Calculated properties

Q: What does TASK give for tetragonal AgCuSe4TiZn (I-4)?
A: The hole conductivity effective mass (directional harmonic mean) is 1.053 m0.

Task: estimate the PBEsol+SOC result for hexagonal BiFTe (P63mc).
Answer: hole conductivity effective mass (directional harmonic mean) 0.287 m0